Q: What does HSE06 give for HfNb3V2N6 in P3m1?
A: The average DOS within approximately ±0.4 eV of the Fermi level is 0.197 states/eV per atom.